Computed values

ScZn<sub>12</sub>/4H-SiC (000-1) | r2SCAN | interface energy: 1.63 J/m²
P4/nbm BaAl2Te4(100) on R-3m AgInO2(01-12) | r2SCAN+rVV10 | work of separation: 0.44 J/m² | shortest distance across: 2.77 Å | interface dipole: 0.54 eV
I4/mmm ZrAl3(001) on P-3m1 CaZn2As2(10-11) | r2SCAN+rVV10 with HSE06 band edges (remark: this method failed a lab check: a barrier's change between two metals on one substrate) | electron barrier: 0.66 eV | hole barrier: 0.55 eV
B (10-11) [R-3m]/CaMg<sub>2</sub>As<sub>2</sub> (0001) [P-3m1] heterostructure | r2SCAN+rVV10 with HSE06 band edges | valence offset (film less substrate): 0.37 eV | conduction offset (film less substrate): 0.58 eV
Cmcm Hf3AlN(010) on P42/nmc ZrO2(100) | r2SCAN+rVV10 | shortest distance across: 2.05 Å | interface dipole: 2.05 eV
MoP (10-10) [P-6m2]/Bi<sub>4</sub>Ge<sub>3</sub>O<sub>12</sub> (100) [I-43d] interface | r2SCAN+rVV10 with HSE06 band edges (remark: this method failed a lab check: a barrier's change between two metals on one substrate) | hole barrier: 2.71 eV
AlBO<sub>3</sub> on an InAs substrate | r2SCAN with hybrid band edges (remark: a learned potential made the glass; this method failed its lab check) | electron barrier: 4.861 eV | hole barrier: 3.383 eV
Ir (110) [Fm-3m]/KrF<sub>2</sub> (101) [I4/mmm] interface | r2SCAN+rVV10 with HSE06 band edges (remark: this method failed a lab check: a barrier's change between two metals on one substrate) | electron barrier: 1.13 eV | hole barrier: 3.51 eV
In<sub>0.6875</sub>Al<sub>0.3125</sub>As<sub>0.875</sub>P<sub>0.125</sub>/InP<sub>0.75</sub>As<sub>0.25</sub> heterojunction, pseudomorphic on InP(001) | HSE06 + spin-orbit coupling | electron barrier from the first layer into the second: -0.132 eV | hole barrier from the first layer into the second: 0.114 eV | theoretical first layer's gap: 1.113 eV | theoretical second layer's gap: 1.094 eV
In<sub>0.125</sub>Ga<sub>0.875</sub>As<sub>0.375</sub>Sb<sub>0.625</sub>/GaSb heterojunction, pseudomorphic on InAs(001) | HSE06 + spin-orbit coupling | electron barrier from the first layer into the second: 0.417 eV | hole barrier from the first layer into the second: -0.119 eV | theoretical first layer's gap: 0.313 eV | theoretical second layer's gap: 0.610 eV
Si-site Al at the interface of TiSi<sub>2</sub>(311) (C54 structure) with silicon (111), 1.3 x 10^14 cm^-2 | HSE06 (remark: an idealized interface; the same calculation in r2SCAN failed its lab check) | shift of the electron barrier (doped less clean): 0.14 eV
C49-structured TiSi<sub>2</sub> (010) with an Au (001) overlayer | r2SCAN+rVV10 | work of separation: 2.79 J/m² | work of adhesion (at most twice the metal's surface energy): 2.79 J/m² | contact angle: 2 degrees | spacing: 1.66 Å